Calculated properties

underdense amorphous InGaZnO4 of density 5.24 g/cm³, O atom (bonded to 1 In and 2 Ga; 2.81 Å from the defect) at interstitial H (charge -1; as H on metal; nearest metals Ga at 1.6 Å, Zn at 3.1 Å, Zn at 3.2 Å, Ga at 3.2 Å and Zn at 3.3 Å) by HSE06 on r2SCAN geometries (remark: such values missed their lab check; a learned potential made the glass; usually not the lowest form at this charge) => electric quadrupole coupling constant C_Q of the O-17 nucleus 5.08 MHz